## molybdenum dibromide dioxide (Cc, No. 9)
r2SCAN results
electronic dielectric constant: 5.33

## Ra2YPaO6 (Fm-3m, No. 225)
r2SCAN results
electronic dielectric constant: 4.09
lowest zone-center optical phonon frequency: -98 1/cm
highest Γ-point phonon frequency including LO–TO splitting: 758 1/cm

## hafnium disulfide (P42/mnm, No. 136)
r2SCAN results
electronic dielectric constant: 9.40
expt.: HfS2 (CdI2 type, P-3m1): electronic permittivity 6.2 (in the basal plane, 298 K, infrared reflectance)

## Cs2KSc3Hf2S10 (Cm, No. 8)
r2SCAN results
electronic dielectric constant: 5.10

## BaZnB2O5 (C2, No. 5)
r2SCAN results
electronic dielectric constant: 2.91

## barium squarate (I41/a, No. 88)
r2SCAN results
electronic dielectric constant: 3.20
lowest zone-center optical phonon frequency: 78 1/cm
highest Γ-point phonon frequency including LO–TO splitting: 1814 1/cm

## SrS3O10 (P1, No. 1)
r2SCAN results
electronic dielectric constant: 2.33

## Mg5ScAl7Si5N18 (P1, No. 1)
r2SCAN results
electronic dielectric constant: 4.30
lowest zone-center optical phonon frequency: 148 1/cm
highest Γ-point phonon frequency including LO–TO splitting: 1013 1/cm
mean polar phonon frequency: 480 1/cm